First-principles data

| crystal | space group | method | share of sunlight that a flat surface absorbs [%] | plasmonic quality −ε1/ε2 at 633 nm | reflectance at 633 nm [%] | transmittance of daylight through a film 10 nm thick [%] |
|---|---|---|---|---|---|---|
| SrGa₂Al₂ | I4/mmm, tetragonal | r2SCAN meta-GGA | 42 | 0.00 | 53 | 13 |
| Hf₂TaN₄ | C2/m, monoclinic | r2SCAN meta-GGA | 66 | 0.00 | 28 | 54 |